{"compound": "sodium uranium fluoride (NaUF6)", "space_group": "Fm-3m", "method": "r2SCAN+U", "energy difference from the first conduction band to the next with the same spin [eV]": 0.00, "energy separation to the opposite-spin conduction band minimum [eV]": 0.05, "m_dh* [m₀]": 37, "effective density of states in the valence band at 300 K [per cm³]": 5.7e+21, "VB1–VB2 splitting in the spin channel of the VBM [eV]": 2.39, "energy separation between the spin-up and spin-down valence-band maxima [eV]": 2.32}
{"compound": "CmPO4", "space_group": "P2_1/c", "method": "r2SCAN", "energy difference from the first conduction band to the next with the same spin [eV]": 0.00, "hole effective mass [m₀]": 11, "m_dh* [m₀]": 13, "effective density of states in the valence band at 300 K [per cm³]": 1.2e+21, "VB1–VB2 splitting in the spin channel of the VBM [eV]": 0.00}
{"compound": "GdHICl", "space_group": "P-3m1", "method": "r2SCAN+rVV10", "energy difference from the first conduction band to the next with the same spin [eV]": 0.00, "hole effective mass [m₀]": 1.8, "m_dh* [m₀]": 4.7, "effective density of states in the valence band at 300 K [per cm³]": 2.6e+20, "VB1–VB2 splitting in the spin channel of the VBM [eV]": 0.00}
{"compound": "rubidium cerium neptunium oxide (Rb2CeNpO6)", "space_group": "Fm-3m", "method": "r2SCAN", "energy difference from the first conduction band to the next with the same spin [eV]": 0.00, "m_dh* [m₀]": 37, "effective density of states in the valence band at 300 K [per cm³]": 5.5e+21, "VB1–VB2 splitting in the spin channel of the VBM [eV]": 0.51}
{"compound": "lithium cerium lutetium fluoride (Li2CeLuF8)", "space_group": "I-4", "method": "r2SCAN+U", "energy difference from the first conduction band to the next with the same spin [eV]": 0.01, "energy separation to the opposite-spin conduction band minimum [eV]": 0.87, "m_dh* [m₀]": 40, "effective density of states in the valence band at 300 K [per cm³]": 6.3e+21}